Simulation summary

| formula | space group | case | functional | remark | result |
|---|---|---|---|---|---|
| (101) face of alpha-cristobalite SiO<sub>2</sub> carrying 4.9 hydroxyls per square nanometre as single silanols | - | C atom (in C8H19HfN2; bonded to 3 H and C; one of 4 alike) of the adsorbed product of the step O-Hf(NEt2)3* → O-Hf(NEt2)(NEtCHMe)* + HNEt2 (earlier: Hf(NEt2)4 binds at O-H and loses NEt2 as HNEt2), areal coverage of 0.61 per square nanometer | r2SCAN ΔSCF on r2SCAN+rVV10 geometries | its lab check passed, but had no case like this; the product may have lower forms | core-level C 1s binding energy (from the vacuum level of the adsorbate-free surface, calibrated to one measured line) 289.84 eV |
| 4H-SiC slab with SiO<sub>2</sub>-covered polar surfaces | - | C atom (bonded to 4 Si at 1.85 to 1.90 Å; 3.2 Å from the defect's centre; 1.4 Å into the 4H-SiC from the interface at the Si face (0001) of 4H-SiC) at Si on C's site (charge 0; 1.1 Å into the 4H-SiC from the interface at the Si face (0001) of 4H-SiC) in a stack | PBEsol ΔSCF on HSE06 geometries | atoms' shifts narrowly missed their lab check; one small model of the interface | core-level C 1s binding-energy shift (relative to the mean line inside the 4H-SiC without the defect) -0.08 eV; initial-state part of the C 1s shift (relative to the mean line inside the 4H-SiC without the defect) -0.19 eV; final-state (screening) part of the C 1s shift (relative to the mean line inside the 4H-SiC without the defect) 0.11 eV |
| rhodium thermal ALD on the Rh(111) surface by alternating RhH(PF<sub>3</sub>)<sub>4</sub> and H<sub>2</sub> pulses | - | doses: 10 Pa for 2 s then 100 Pa for 10 s, with 5 s purges | a mean-field microkinetic model on r2SCAN+rVV10//rev-vdW-DF2 (worse than guessing on published processes) | this model missed its lab check; the slab's lower magnetic state isn't used; unlimited, CVD-like growth from an endless supply of gas, with solid Rh2P favoured; the precursor alone deposits more if its residues can form a compound | net Rh growth per cycle (200 °C) 1.4 atoms/nm² |
| AlMeCl2 adsorbed on a free monolayer of MoS2 | - | adsorbed without dissociation, 0.72/nm² | r2SCAN+rVV10 | not checked against measurements; counts from the monomer, though the vapour can be largely dimers | adsorption energy (negative if bound) -0.64 eV |
| amorphous Si4O5N2 | - | one CH4 molecule, at one cell's bottleneck, in a ring of 6 Si, 3 N and 3 O atoms, centred 1.97 Å from the nearest atom of the undisturbed glass, closest contact H to O 1.89 Å | rev-vdW-DF2 on r2SCAN+rVV10 geometries | not checked against measurements; a learned potential made the glass | barrier to permeation (highest point of the easiest path through the glass, relative to the free gas) 2.40 eV; barrier to diffusion (highest point of the easiest path through the glass, relative to the lowest site) 2.66 eV |
| 4H-SiC | P6<sub>3</sub>mc, no. 186 | interstitial H neighboring Mg incorporated on the Si sublattice (H<sub>i</sub>–Mg<sub>Si</sub>), 4H polytype, charge 0, spin 1/2, on the quasi-cubic site of Si, about C1 symmetry, nucleus: C with 3 Si at 1.82 to 1.84 Å and 1 Mg at 2.06 Å, 3.5 Å from the atom with the most spin | DD-PBE0 on HSE06 geometries | - | isotropic ¹³C hyperfine coupling a 10.4 MHz; axial ¹³C hyperfine coupling b (A∥ = a + 2b) 13.4 MHz; net spin on the atom (in its Voronoi cell) 0.129 electrons |
| wurtzite AlN alloyed with B and Y at 8.33% and 8.33% of the cation sites, respectively | - | zero pressure, one Al<sub>40</sub>B<sub>4</sub>Y<sub>4</sub>N<sub>48</sub> SQS, single-domain state | r2SCAN+rVV10 | not checked against measurements | elastic constant C11 334 GPa; elastic constant C12 129 GPa; elastic constant C13 120 GPa; elastic constant C33 328 GPa; elastic constant C44 102 GPa |
| amorphous In-Ga-Zn oxide (In:Ga:Zn = 2:1:2) | - | O atom (bonded to 2 In and 1 Zn; 3.79 Å from the defect) at interstitial H (charge -1; as H on metal; nearest metals Zn at 1.8 Å, In at 1.9 Å, Zn at 2.4 Å, In at 3.3 Å and Zn at 3.4 Å) | LAK on r2SCAN geometries | such values missed their lab check; a learned potential made the glass; usually not the lowest form at this charge | quadrupole coupling C_Q of ¹⁷O -2.86 MHz |
| amorphous mixed oxide of indium, gallium and zinc in the atomic proportions 2:3:1 | - | In atom (neighbours O at 2.04, 2.04, 2.05 and 2.07 Å; nearest metal Zn at 3.21 Å; 3.02 Å from the defect) at an O vacancy (charge +1; the missing O was bonded to 2 In and 1 Ga; nearest metals In at 2.3 Å, In at 2.4 Å, Ga at 2.9 Å, In at 3.0 Å and Zn at 3.4 Å) | HSE06 on r2SCAN geometries | not checked against measurements; a learned potential made the glass; it may ionize in a larger cell; this method's Ga and In couplings were 30 to 70% too small in two measured radicals; the isotropic part lacks core polarization; this form is never the stable one in HSE06 | isotropic ¹¹⁵In hyperfine coupling 165 MHz; principal ¹¹⁵In hyperfine value (smallest in size) 163 MHz; principal ¹¹⁵In hyperfine value (middle in size) 164 MHz; principal ¹¹⁵In hyperfine value (largest in size) 168 MHz |
| adlayer of NH<sub>2</sub> on Si-terminated TiSi<sub>2</sub>(111) in the C54 phase | - | 1.36 nm² surface supercell | optB88-vdW//rev-vdW-DF2 | not checked against measurements; the surface itself rearranges | mean formation energy per adsorbate (2.9 per nm², against NH3(g) and H2(g)) -0.79 eV; mean formation energy per adsorbate (5.9 per nm², against NH3(g) and H2(g)) -0.77 eV; mean formation energy per adsorbate (10.3 per nm², against NH3(g) and H2(g)) -0.58 eV |
| the gas-phase dissociative ionization e⁻ + SiH3(OPh) → SiH3 + OPh⁺ + 2 e⁻ | - | - | r2SCAN-D4//ωB97X-D3(BJ) | not checked against measurements | thermochemical threshold energy at 0 K 12.39 eV |
| gaseous RuCl4 | - | name: ruthenium tetrachloride | ωB97X-D3(BJ) | a ground state's spin is unsure | zero-point energy 0.141 eV; lowest harmonic wavenumber 95 cm-1; highest harmonic wavenumber 455 cm-1 |
| surface V_Rh on RhSi(010) (MnP prototype, Rh/Si termination) | - | bulk-truncated surface | DFT-r2SCAN | this method missed its lab check on pure metals' adatoms | migration barrier (along [100]) 1.01 eV; activation energy of diffusion, formation plus migration (along [100], stoichiometric crystal at 300 °C) 1.81 eV |
| rutile SnO<sub>2</sub> | - | interstitial H neighboring a vacancy on the Sn sublattice (H<sub>i</sub>–V<sub>Sn</sub>), charge -2, spin 1/2, about C1 symmetry, nucleus: Sn with 6 O at 2.06 to 2.08 Å, 3.58 Å from the atom with the most spin | r2SCAN on HSE06 geometries | - | net spin on the atom (in its Voronoi cell) -0.001 electrons |
| dissociation of adsorbed CH<sub>2</sub>C(CH<sub>2</sub>)NH into CH<sub>2</sub>C(CH<sub>2</sub>)N* and H* on Si-terminated NiSi<sub>2</sub>(111) | - | - | harmonic transition-state theory on optB88-vdW//rev-vdW-DF2 | the same calculation in rev-vdW-DF2 missed its lab check on barriers | log10 of the forward rate constant in s⁻¹ (200 °C) 0.3; log10 of the forward rate constant in s⁻¹ (300 °C) 2.5; log10 of the forward rate constant in s⁻¹ (400 °C) 4.1; log10 of the backward rate constant in s⁻¹ (300 °C, per site at unit coverages) 4.2 |
| amorphous Ga-Zn oxide (Ga:Zn = 1:5) | - | O atom (neighbours Ga at 1.81 Å (which has 3 O), Zn at 1.94 Å (4 O), Zn at 2.02 Å (4 O); 2.66 Å from the defect) at an O vacancy (charge +1; the missing O was bonded to 2 Ga and 1 Zn; nearest metals Ga at 1.4 Å, Ga at 1.7 Å, Zn at 2.6 Å, Zn at 3.1 Å and Zn at 3.2 Å) | HSE06 on r2SCAN geometries | not checked against measurements; a learned potential made the glass; the structure isn't a minimum in HSE06; this form is never the stable one in HSE06 | isotropic ¹⁷O hyperfine coupling -36.4 MHz; principal ¹⁷O hyperfine value (smallest in size) -16.9 MHz; principal ¹⁷O hyperfine value (middle in size) -17.3 MHz; principal ¹⁷O hyperfine value (largest in size) -75.0 MHz |
| B-for-Se substitution in a freestanding 1T-phase PtSe<sub>2</sub> monolayer | - | - | DFT-HSE06 | such values missed their lab check | transition level above valence band (+1/0) 0.16 eV; transition level below conduction band (+1/0) 1.82 eV; transition level relative to the vacuum level (+1/0) -5.98 eV; transition level above valence band (0/-1) 0.89 eV; transition level below conduction band (0/-1) 1.09 eV; transition level relative to the vacuum level (0/-1) -5.25 eV |
| HF on GaN(0001) carrying F at a 3:4 ratio to the top Ga atoms | - | adsorbed without dissociation, 0.95/nm² | r2SCAN+rVV10 | not checked against measurements; partly dissociated, with a bond stretched by over 18%; the slab has an unscreened polarization field; a bond of the surface opens | adsorption energy (negative if bound) -1.31 eV |
| gaseous PCl4 | - | - | PBE0-D3(BJ) | - | shortest P-Cl distance (centre to ligand) 2.015 Å; longest P-Cl distance (centre to ligand) 2.143 Å; intrinsic atomic orbital charge on the central P 0.95 e; Bader charge on the central P 1.90 e |
| a-InGaZnO<sub>4</sub> obtained at a quenching rate of 3 K ps⁻¹ | - | O atom (neighbours Ga at 1.89 Å (which has 4 O), Ga at 1.94 Å (4 O), Zn at 2.05 Å (4 O), Zn at 2.12 Å (4 O); 1.91 Å from the defect) at an O vacancy (charge +1; the missing O was bonded to 1 In, 1 Ga and 1 Zn; nearest metals Ga at 1.6 Å, Zn at 1.8 Å, In at 2.0 Å, Zn at 3.4 Å and In at 3.4 Å) | DFT-r2SCAN | a learned potential made the glass; this form is never the stable one in HSE06 | net s spin on the atom (in its PAW sphere) 0.012 electrons; net p spin on the atom (in its PAW sphere) 0.057 electrons |
| O vacancy with added N near the amorphous HfO<sub>2</sub>/amorphous InGaZn<sub>4</sub>O<sub>7</sub> interface | - | 0.6 angstroms inside the InGaZn<sub>4</sub>O<sub>7</sub> (amorphous) from interface 1 | DFT-HSE06 | one site in one model; its depth differs with its charge; this method missed its lab check | isotropic N-14 hyperfine coupling of the atom with the most spin (charge state +2) 36.9 MHz |
| amorphous mixed oxide of indium, gallium and zinc in the atomic proportions 4:2:3 | - | O atom (bonded to 2 In and 2 Ga; 2.86 Å from the defect) at an O vacancy holding two H (charge 0; as two H on metals; the missing O was bonded to 3 In and 1 Zn; nearest metals Zn at 2.1 Å, In at 2.2 Å, In at 2.3 Å, In at 2.5 Å and Zn at 3.1 Å) | DFT-r2SCAN | not checked against measurements; a learned potential made the glass; with the core hole its sign may differ | initial-state O 1s binding-energy shift (relative to its element's mean in the defect-free film) 0.51 eV; initial-state O 1s binding-energy shift (relative to the same atom without the defect) 0.31 eV |
| a-HfO<sub>2</sub> slab with 6.7 surface OH per nm² | - | reaction O-H* + MoCl5 → O-MoCl4* + HCl at a full inhibitor layer of trimethoxy(propyl)silane (bound by Si(nPr)(OMe)3 + H* → SiC5H13O2* + CH4O; 2.5 per nm²), less one molecule per cell,, 1.19 nm² surface unit cell | HSE06-D3(BJ)//r2SCAN+rVV10 | not checked against measurements; one patch of a glass that a learned potential made | reaction energy (from the separated reactants to the adsorbed products) -2.13 eV |
| amorphous In-Ga oxide (In:Ga = 1:2) | - | In atom (bonded to 6 O; 3.96 Å from the defect) at an O vacancy (charge 0; the missing O was bonded to 1 In and 2 Ga; nearest metals Ga at 1.6 Å, Ga at 1.8 Å, In at 2.2 Å, Ga at 3.2 Å and Ga at 3.5 Å) | LAK on r2SCAN geometries | such values missed their lab check, which had only other elements; a learned potential made the glass | quadrupole coupling C_Q of ¹¹⁵In -325 MHz |